Calculated properties

SrAgZnSn2 (I-4m2) by r²SCAN -> 450 nm reflectance 56 %, 550 nm reflectance 50 %, 633 nm reflectance 48 %, 650 nm reflectance 48 %